{"compound": "CaSnS2", "space_group": "P4/nmm", "system": "(001) surface, 11.4 Å film", "method": "DFT (PBEsol)", "surface energy [J m-2]": 0.18}
{"compound": "ilmenite NiTiO3 (11-20)", "space_group": "R-3", "system": "5.0 Å film", "method": "r²SCAN+rVV10", "remark": "not the ground state; doubtful: it includes the strain energy of another functional's geometry", "surface energy [J m-2]": 1.74}
{"compound": "GaNbO4 (010)", "space_group": "Pnc2", "system": "7.0 Å film", "method": "SevenNet-l3i5 (machine-learned potential)", "surface energy [J m-2]": 1.25}
{"compound": "BaMgAu2Ga (100)", "space_group": "I-4m2", "system": "8.9 Å film", "method": "vdW-DF-C09", "remark": "doubtful: it includes the strain energy of another functional's geometry", "surface energy [J m-2]": 1.08}
{"compound": "Ba2LuWO6 (110)", "space_group": "Fm-3m", "system": "8.8 Å film", "method": "PET-OMat-S (machine-learned potential)", "surface energy [J m-2]": 1.08}
{"compound": "CdS (11-20)", "space_group": "R3m", "system": "4.1 Å film", "method": "DFT (LDA)", "remark": "doubtful: it includes the strain energy of another functional's geometry", "surface energy [J m-2]": 0.42}
{"compound": "V2MnPd6 (001)", "space_group": "C2/m", "system": "7.7 Å film", "method": "TM", "remark": "doubtful: it includes the strain energy of another functional's geometry", "surface energy [J m-2]": 2.34}
{"compound": "SnGeO4 (100)", "space_group": "Pmmm", "system": "7.6 Å film", "method": "hybrid DFT (HSE06)", "surface energy [J m-2]": 1.85}
{"compound": "In2AlNP2 (010)", "space_group": "Imm2", "system": "3.9 Å film", "method": "DFT (PBEsol)", "surface energy [J m-2]": 0.68}
{"compound": "Pd4Te", "space_group": "P-421c", "system": "(110) surface, 3.8 Å film", "method": "r²SCAN+SOC", "remark": "doubtful: it includes the strain energy of another functional's geometry", "surface energy [J m-2]": 1.29}
{"compound": "V2CuGa", "space_group": "P21/m", "system": "(010) surface, 7.8 Å film", "method": "DFT (r2SCAN)", "surface energy [J m-2]": 2.10}
{"compound": "Ru3RhCo3", "space_group": "R3m", "system": "(11-20) surface, 3.9 Å film", "method": "DFT (r2SCAN)", "remark": "doubtful", "surface energy [J m-2]": 2.62}